We ran hybrid DFT (HSE06) on a vacancy of Be next to interstitial H in wurtzite BeO [P63mc] (in its lowest form at each charge) (remark: not checked against measurements) and found that its change in defect formation energy at -1.5% volumetric strain under hydrostatic deformation, charge state 0 is 53 meV, its change in defect formation energy at +1.5% volumetric strain under hydrostatic deformation, charge state 0 is -60 meV, its strain-induced shift in formation energy under -2% in-plane biaxial strain on (001), charge state q = 0 is 125 meV, its strain-induced shift in formation energy under +2% in-plane biaxial strain on (001), charge state q = 0 is -181 meV, its change in defect formation energy at -1% strain under uniaxial stress along [100] for charge state 0, most favorable orientation is 17 meV and its change in defect formation energy at +1% strain under uniaxial stress along [100] for charge state 0, most favorable orientation is -48 meV.
We ran LAK on r2SCAN geometries on a Zn atom (bonded to 4 O at 1.86 to 2.11 Å) in a-InGaZnO₄ (defect-free, quenched sample 7) (remark: such values missed their lab check; a learned potential made the glass) and found that its ⁶⁷Zn NMR quadrupolar coupling parameter C_Q is -29.1 MHz.
We ran rev-vdW-DF2//r2SCAN+rVV10 on the reaction Si2H5* → SiH2* + SiH3* (decomposition of an adsorbed fragment; the group's SiH3 moves to a surface Ge atom that is three or more bonds from its site, and its Si atom bonds to a surface Ge atom that is two bonds from its site) at the two atoms of one dimer (Ge-Si2H5 and Ge-H) on otherwise bare Si(001)-2×1 with a single-atomic-layer Ge termination (2.36 nm² cell) (remark: not checked against measurements) and found that its reaction energy to the product at the most stable site found is -0.35 eV.
We ran harmonic transition-state theory on RPBE//rev-vdW-DF2 on MoO₂Br₂(a) → MoO₂Br(a) + Br(a) on the Mo(110) surface with a preadsorbed hydrogen density of 10.7 atoms/nm² (1.12 nm² cell) (remark: the layer rearranges into a higher form than its reference, and a lower one may exist; may be too fast, as any rise to the separated fragments isn't counted) and found that its common logarithm of the reaction probability per surface collision from the gas phase at 300 °C, layer blocking not included is 0.0.